r2SCAN predicts that ZrN [Fm-3m] (in uniaxial strain normal to (110), lateral lattice held) (remark: not checked against measurements; approximate; only a few wavevectors were tested) has an ideal strength (true stress, limited by phonon instability) of 42.1 GPa and a tensile engineering strain at first instability of 15.2 %.

r2SCAN predicts that NbAl₃ [No. 139] (D022 structure, in shear on (001) along [010], other stresses relaxed) (remark: not checked against measurements; approximate; only a few wavevectors were tested) has an ideal strength (true stress, limited by phonon instability) of 20.0 GPa and an engineering shear strain at which the crystal first becomes unstable of 24.1 %.

r²SCAN+rVV10 gives P [No. 64] (black-phosphorus-type structure, axes a < c < b, in tension along [100], other stresses relaxed) (remark: not checked against measurements; approximate; only a few wavevectors were tested) an ideal strength (true stress, limited by phonon instability) of 19.1 GPa and a tensile engineering strain at first instability of 21.5 %.